compound; symmetry; system; method; remark; result; expt.
gallium orthoniobate (GaNbO4); C2/m, no. 12; -; HSE; -; theoretical bandgap energy 5.22 eV; -
ordered NaMg0.5Hg0.5F3; R3, no. 146; R3 chemical order, 46% hetero-pairs; GGA-PBEsol; -; energy difference ΔE with respect to the R3 arrangement having 100% dissimilar-atom pairs 12.71 meV per atom; -
C26H10F4S4; P2_1/c, no. 14; P = 1 GPa; HSE06+D3(BJ); -; lowest zone-center optical phonon frequency (negative if imaginary) 22.88 cm⁻¹; -
Hf3NbO8; Cmmm; +4.5% uniaxial strain along [010]; HSE; -; theoretical bandgap energy 0.00 eV; -
NbSiC2; P3m1, no. 156; -; GGA-PBEsol; -; volume 12.1 Å³ per atom; -
Ti2Pd2GaSb; Ama2, no. 40; P = 10 GPa; B3PW91; -; theoretical smallest direct gap 1.412 eV; -
CdHfF6; P4/mmm, no. 123; -0.75% (001) biaxial strain; GGA-PBEsol; doubtful: the smearing may have much effect on the result; "power reflection coefficient at 589 nm 2.933 %; index of refraction at 589 nm 1.413; optical extinction coefficient at a wavelength of 589 nm 0.002"; -
Hf3Zr2N4; C2/m, no. 12; -1.2% (001) biaxial strain; MACE-MPA-0 (machine-learned potential); -; volume 13.0 Å³ per atom; -
Ta3Pb; I-42m; -4.5% biaxial strain in the (110) plane, other dimensions held; HSE; -; theoretical bandgap energy 0.00 eV; unstrained Ta3Pb (Pm-3n): band gap 0 eV (a metal, no gap)
lanthanum stannate pyrochlore; -; -1% axial strain in the [001] direction; PET-OMAD-S (machine-learned potential); -; "strain energy Es 0.974 meV per atom; applied uniaxial stress (σ > 0 for tension) -2.224 GPa"; -
AlBiTe; Pnma, no. 62; -; r²SCAN; -; formation energy from the elements -0.31 eV/atom; -
Cs2RuCl5Br; I4mm, no. 107; -1.5% axial strain in the [100] direction; GGA-PBEsol; -; volume 29.2 Å³ per atom; -
MnIr7; I4/mmm; -; GGA-PBEsol; -; volume 13.8 Å³ per atom; -
Ta6HfRu; I4/mmm, no. 139; -; r²SCAN; -; volume 17.7 Å³ per atom; -
LaNiBi2; P4/nmm, no. 129; at the lattice parameters of LaNiSb2; GGA-PBEsol; -; density of electronic states g(E) within roughly 0.2 eV on either side of the Fermi level 0.676 states/eV per atom; -
Si6CSn4Ge; P1, no. 1; -0.5% (010) biaxial strain; HSE; -; theoretical bandgap energy 0.35 eV; -